DFT results

## Ca₂FeO₃ (Immm, #71)
DFT-PBEsol results
enthalpy of formation: -2.4 eV atom⁻¹

## Ti₂Al₃Co₃ (R3̄m, #166)
PET-OMat-S (machine-learned potential) results
enthalpy of formation: -0.3 eV atom⁻¹

## WNbV₂C₃ (R3m, #160)
MS-PBEl results
remark: doubtful: it includes the strain energy of another functional's geometry
enthalpy of formation: -0.3 eV atom⁻¹

## Ni₇Ge₂Si₂ (P3m1, #156)
DFT-r2SCAN results
enthalpy of formation: -0.3 eV atom⁻¹